First-principles data

Q: What does PBEsol give for Zr₃Pd₅ (space group #123)?
A: The electronic DOS in a window of about ±0.4 eV centered on the Fermi energy is 0.598 states/eV per atom.

Task: estimate the PBEsol result for CdSnBeSe₃ (space group #11).
Answer: E_f -0.45 eV per atom

Q: What does PBEsol give for CsRhSe₂ (space group #164)?
A: The theoretical energy band gap is 0.82 eV.

Q: What does PBEsol give for Hf-site Zr (Zr(Hf)) (site 1 of 2) in Hf₂CSe (space group #160) (1 in 14)?
A: The substitution energy E_sub is -0.18 eV.

Q: What does MACE-MPA-0 (machine-learned potential) give for Sr₆SeTe₅ (space group #12)?
A: The atomic volume is 36.8 Å3/atom.

Task: estimate the LDA result for Mg-site Pb (Pb(Mg)) (next to 3 Mg, 3 Sn and 8 Y) in Mg₃Y₄Sn (space group #166) (1 in 12).
Answer: electronic DOS in a window of about ±0.4 eV centered on the Fermi energy 0.795 states/eV per atom

Q: What does HSE06 give for an AgAt(110) slab (space group #216) (7.0 Å film)?
A: The EA is 3.57 eV.

Task: estimate the rMS-RPBEl result for a RhPd₅(010) slab (space group #65) (17.4 Å film).
Answer: work function 4.81 eV

Q: What does SCAN give for a neutral Sc-site vacancy (V(Sc)) (site 3 of 3) in ScAlN₂ (space group #8) (36-atom cell, from the pure elements) (remark: doubtful: it includes the strain energy of another functional's geometry)?
A: The formation energy E_f is 9.08 eV.

Task: estimate the PBEsol result for Y-site Ta (Ta(Y)) in Y₂PTe (space group #194) (1 in 16).
Answer: lattice parameter a 4.023 Å, c 13.94 Å, average distance from the dopant site to its 6 nearest neighbors 2.802 Å and relative change in volume per atom -2.087 %

Task: estimate the HSE12s result for a La₈PtAu₂(110) slab (space group #12) (5.0 Å film).
Answer: electronic DOS in a window of about ±0.2 eV centered on the Fermi energy 1.077 states/eV per atom

Task: estimate the MACE-MPA-0 (machine-learned potential) result for Zr₂NbAu (space group #123) (remark: without LO-TO splitting).
Answer: maximum zone-center phonon frequency (no LO-TO splitting) 160 cm^-1

Task: estimate the r2SCAN result for Ru substituting for Ni in BaNiO3 (space group P63mc) (1 in 6).
Answer: total spin moment per cell 2 Bohr magnetons and maximum site-projected spin moment 1.281 Bohr magnetons

Q: What does LDA give for Li2TlICl2 (space group I-42m)?
A: The CBM effective mass is 0.47 m_e.

Q: What does HISS give for the (100) surface of YCo2Si2 (space group I4/mmm) (11.5 Å film)?
A: The theoretical energy band gap is 0.00 eV.

Task: estimate the rVV10 result for a two-dimensional crystal of Mn₂CoO₆ (space group #162) (2 layers).
Answer: work function 7.91 eV

Q: What does r2SCAN give for a neutral H interstitial (Hᵢ) in Cr₃GaHfSe₈ (space group #160) (26-atom cell, from the pure elements)?
A: The formation energy E_f is 0.92 eV.

Q: What does HSEsol give for MgHf4S8 (space group C2/m)?
A: The electronic DOS in a window of about ±0.4 eV centered on the Fermi energy is 0.292 states/eV per atom.

Task: estimate the r2SCAN result for Ba2AgCu3As4 (space group P-4m2).
Answer: electronic DOS in a window of about ±0.4 eV centered on the Fermi energy 0.367 states/eV per atom

Q: What does r2SCAN give for Cd-site Cu (Cu(Cd)) (site 1 of 3) in MgCd₇O₈ (space group #156) (7.14% Cu)?
A: The total spin moment per cell is 1.062 Bohr magnetons and the maximum site-projected spin moment is 0.697 Bohr magnetons.

Q: What does r²SCAN+D3(BJ) give for a neutral Rh vacancy (next to 1 Pd and 11 Rh) in Rh8Pd (space group I4/mmm) (27-atom cell, Rh-rich)?
A: The formation energy E_f is 2.02 eV.

Task: estimate the HSE06 result for a neutral Hf-site vacancy (V(Hf)) in Hf₂IrAl₃ (space group #166) (24-atom cell).
Answer: electronic DOS in a window of about ±0.4 eV centered on the Fermi energy 0.485 states/eV per atom

Task: estimate the r2SCAN result for Mg4Ag4Bi3Sb (space group I4mm).
Answer: theoretical density 7.603 g cm⁻³, ⟨d_NN⟩ 2.958 Å, lattice parameter a 6.353 Å, c 13.82 Å, average distance d_avg from Bi to the 9 nearest atoms 3.084 Å and average distance d_avg from Sb to the 9 nearest atoms 3.048 Å

Q: What does WC give for V substituting for Ca in CaWO4 (space group I41/a) (1 in 8)?
A: The total spin moment per cell is 3 Bohr magnetons and the maximum site-projected spin moment is 2.670 Bohr magnetons.

Q: What does r²SCAN+SOC give for a ZrTiCu(110) slab (space group #107) (8.6 Å film) (remark: doubtful: it includes the strain energy of another functional's geometry)?
A: The surface energy γ is 1.99 J/m².

Task: estimate the r2SCAN result for a neutral Ir vacancy (14-fold site) in V3Ir4Al8 (space group Pm-3m) (30-atom cell) (remark: doubtful: the run may have ended in a false, metastable or unconverged electronic or spin state).
Answer: electronic DOS in a window of about ±0.4 eV centered on the Fermi energy 0.439 states/eV per atom, electron spin polarization in an energy window around E_F 18.08 %, total spin moment per cell 4.185 Bohr magnetons and maximum site-projected spin moment 0.810 Bohr magnetons

Q: What does AM05 give for a BaPt₂Zn₂(100) slab (space group #139) (6.5 Å film)?
A: The work function is 2.92 eV.

Q: What does PBEsol give for Zn-site Au (Au(Zn)) in Nb₄ZnC₂P (space group #187) (1 in 4)?
A: The substitution energy E_sub is -0.20 eV.

Task: estimate the r²SCAN+rVV10 result for a SrMnF₆(11-20) slab (space group #166) (3.6 Å film).
Answer: VBM depth below vacuum 8.77 eV

Task: estimate the HSE06 result for CsSe₃ (space group #2).
Answer: lattice parameter a 5.020 Å, cell parameter along the b axis 10.17 Å, c 12.01 Å, theoretical density 4.036 g cm⁻³, ⟨d_NN⟩ 2.676 Å and average distance d_avg from Cs to the 11 nearest atoms 3.946 Å

Q: What does PBEsol give for a neutral O interstitial (Oᵢ) in InAlSe₂ (space group #160) (28-atom cell)?
A: The theoretical HOMO-LUMO energy gap ΔE_HL is 0.000 eV.

Q: What does HSE06 give for a HgZnSe₂(100) slab (space group #33) (7.2 Å film)?
A: The theoretical energy band gap is 1.90 eV.